Computed values

Q: What does PW6B95-D3(BJ)//ωB97X-D3(BJ) give for the product complex of the gas-phase protolysis Ni(CH2CHCH2)Cp + H2O2 → Ni(OOH)Cp + CH3CHCH2 (singlet spin state) (remark: not checked against measurements)?
A: The ΔH_298 with respect to the isolated reactants is -23.6 kJ mol⁻¹.

Q: What does PBE0-D3(BJ)//ωB97X-D3(BJ) give for the pre-reaction adduct in the vapor-phase ligand substitution ReCl5 + SiH3N(CH3)2 → Re(N(CH3)2)Cl4 + SiH3Cl (total spin 1) (remark: not checked against measurements; strong spin-orbit coupling is left out)?
A: The ΔH_298 with respect to the isolated reactants is -74.9 kJ mol⁻¹.

Task: estimate the r²SCAN-D4//ωB97X-D3(BJ) result for the reactant complex of the gas-phase oxidative addition Pt(CH3)2(CO) + HBr → PtH(CH3)2Br(CO) (singlet) (remark: not checked against measurements).
Answer: ΔH_298 with respect to the isolated reactants -46.1 kJ mol⁻¹

Task: estimate the r²SCAN-D4//ωB97X-D3(BJ) result for an intermediate formed when ReF6 undergoes gas-phase ligand exchange with AlCl3 to yield ReClF5 and AlCl2F (doublet, with both the old and the new bonds) (remark: not checked against measurements; strong spin-orbit coupling is left out).
Answer: ΔH_298 with respect to the isolated reactants -32.7 kJ mol⁻¹

Q: What does PBE0-D3(BJ)//ωB97X-D3(BJ) give for the reactant complex of the gas-phase reaction MoH2Cp2 + SiH(OSiH3)3 → MoH(Si(OSiH3)3)Cp2 + H2 (singlet; second reactant: a molecular model of a hydride; surface modeled: silica) (remark: not checked against measurements)?
A: The ΔH_298 with respect to the isolated reactants is -30.4 kJ mol⁻¹.

Q: What does PW6B95-D3(BJ)//ωB97X-D3(BJ) give for the reactant complex of the gas-phase abstraction Cu(iPr-amd) + O → Cu(CH3CH(CH3)NC(CH2)NCH(CH3)CH3) + OH (triplet; iPr-amd: N,N'-diisopropylacetamidinate) (remark: not checked against measurements)?
A: The ΔH_298 with respect to the isolated reactants is -257.1 kJ mol⁻¹.

Q: What does PW6B95-D3(BJ)//ωB97X-D3(BJ) give for an intermediate formed en route to Cr(NH2O)(OH)Cl2 in the gas-phase addition reaction between CrO2Cl2 and NH3 (singlet, whose only reacting bonds are the old H-N and the new N-O) (remark: not checked against measurements; spin-contaminated)?
A: The ΔH_298 with respect to the isolated reactants is 17.1 kJ mol⁻¹.

Task: estimate the r²SCAN-D4//ωB97X-D3(BJ) result for the exit-channel complex of the gas-phase AlF3 + SiH(CH3)3 → AlHF2 + SiF(CH3)3 ligand exchange (singlet spin state) (remark: not checked against measurements).
Answer: ΔH_298 with respect to the isolated reactants -79.6 kJ mol⁻¹

Task: estimate the ωB97M-V//ωB97X-D3(BJ) result for the reactant-side complex (gas-phase protolysis, RhH2Cl + H2 → RhH3 + HCl) (singlet spin state) (remark: not checked against measurements).
Answer: ΔH_298 with respect to the isolated reactants -97.7 kJ mol⁻¹

Task: estimate the r²SCAN-D4//ωB97X-D3(BJ) result for the reactant complex of the gas-phase ligand exchange TaHF4 + AlH3 → TaH2F3 + AlH2F (singlet) (remark: not checked against measurements).
Answer: ΔH_298 with respect to the isolated reactants -116.9 kJ mol⁻¹

Task: estimate the ωB97M-V//ωB97X-D3(BJ) result for an intermediate of the gas-phase oxidative addition Ru(cod)(CO)2 + HCl → RuH(cod)Cl(CO)2 (singlet, with both the old and the new bonds; cod: 1,5-cyclooctadiene) (remark: not checked against measurements).
Answer: ΔH_298 with respect to the isolated reactants -31.2 kJ mol⁻¹

Task: estimate the PBE0-D3(BJ)//ωB97X-D3(BJ) result for the product complex for the gas-phase abstraction reaction WOCl4 + GeH3 → WOCl3 + GeH3Cl (2S+1 = 2) (remark: not checked against measurements; strong spin-orbit coupling is left out).
Answer: ΔH_298 with respect to the isolated reactants -166.8 kJ mol⁻¹

Q: What does PBE0-D3(BJ)//ωB97X-D3(BJ) give for the exit-channel complex of the gas-phase InH(CH3)2 + BH3 → InH2(CH3) + BH2CH3 ligand exchange (singlet spin state) (remark: not checked against measurements)?
A: The ΔH_298 with respect to the isolated reactants is -159.0 kJ mol⁻¹.

Q: What does PW6B95-D3(BJ)//ωB97X-D3(BJ) give for an intermediate of the gas-phase reaction CoCp(CO)2 + Si(OCH3)(OSiH3)3 → Co(CH3O)(CO)2 + Si(OSiH3)3(cyclo[CHCHCHCHCH]) (singlet, with both the old and the new bonds; second reactant: a molecular model of a methoxy group; surface modeled: silica) (remark: not checked against measurements)?
A: The ΔH_298 with respect to the isolated reactants is 185.9 kJ mol⁻¹.

Q: What does PW6B95-D3(BJ)//ωB97X-D3(BJ) give for an intermediate of the gas-phase ligand exchange WBr5 + Al(CH3)2Cl → WBr4Cl + Al(CH3)2Br (doublet, with both the old and the new bonds) (remark: not checked against measurements; strong spin-orbit coupling is left out)?
A: The ΔH_298 with respect to the isolated reactants is -102.2 kJ mol⁻¹.

Q: What does PBE0-D3(BJ)//ωB97X-D3(BJ) give for the reactant complex of the gas-phase protolysis Ta(OH)Cl4 + H2O → Ta(OH)2Cl3 + HCl (singlet) (remark: not checked against measurements)?
A: The ΔH_298 with respect to the isolated reactants is -70.2 kJ mol⁻¹.